transition-state theory on ωB97M-V//r2SCAN+rVV10 gives the reaction Hf(NMe2)4 → HfC8H24N4(H)* (in which the surface's O-H bond parts, with what it took from the surface in brackets; Hf(NMe2)4 = tetrakis(dimethylamido)hafnium) at a full inhibitor layer of (dimethylamino)dimethyl(3,3,3-trifluoropropyl)silane (bound by SiMe2(C2H4CF3)(NMe2) + H* → SiC5H10F3* + C2H7N; 1.7 per nm²) on amorphous HfO2 with 6.7 OH per nm² (1.19 nm² cell, gas at 10 Pa) (remark: not checked against measurements; one patch of a glass that a learned potential made; with estimated vibrations) a log10 of the rate constant of the reaction from the adsorbed state in s⁻¹ (250 °C) of 2.5.